DFT results

Within RPBE ΔSCF on r2SCAN+rVV10 geometries, a surface Ru atom (bonded to H and 9 Ru; 1.2 Å below the adsorbate-free surface's top heavy atom) beside intact adsorbed butanal on Ru(0001) surface with a 1/4 ML p(2×2) oxygen adlayer in hcp hollow sites (coverage 0.99 per nm²) (remark: its lab check passed, but had no case like this) is found to have a Ru 3d5/2 binding energy (referenced to the Fermi level, calibrated to one measured line) of 279.59 eV and a binding energy offset of the ruthenium 3d5/2 photoemission peak from the substrate's own peak of -0.40 eV.